Within r²SCAN ΔSCF on r²SCAN+rVV10 geometries, a surface Ru atom (bonded to 6 Al and 4 Ru, and to Cl of the adsorbate; 0.1 Å above the adsorbate-free surface's top heavy atom; one of 5 alike) beside reacted TiCl4 (split into Cl3Ti (on Al and Ru) and Cl (on Al and Ru)) on RuAl(110) (clean surface) (at a coverage of 1.00/nm²) (remark: its lab check passed, but had no case like this; other products may be lower) is found to have a core-level Ru 3d5/2 binding-energy shift (relative to the substrate's own line) of -0.03 eV, an initial-state part of the Ru 3d5/2 shift (relative to the substrate's own line) of 0.14 eV and a final-state (screening) part of the Ru 3d5/2 shift (relative to the substrate's own line) of -0.17 eV.